DFT results

At the HSE06 ΔSCF on r²SCAN+rVV10 geometries level, a surface Zn atom (bonded to 3 O, and to O of the adsorbate; 1.4 Å below the adsorbate-free surface's top heavy atom) beside the adsorbed product of the step O-InEt2* + H2O → O-InEt(OH)* + C2H6 (earlier: InEt3 binds at O-H and loses Et as C2H6) on hydroxylated (0001) surface of wurtzite ZnO with 5.6 bridging OH groups per nm² (coverage 0.92 × 10¹⁴ cm⁻²) (remark: its lab check passed, but had no case like this; the slab has an unscreened polarization field; the slab's own field lowers the top's lines by roughly 0.2 eV against the substrate's; the product may have lower forms) shows an EB(Zn 2p3/2) − EB(substrate Zn 2p3/2) of -0.03 eV.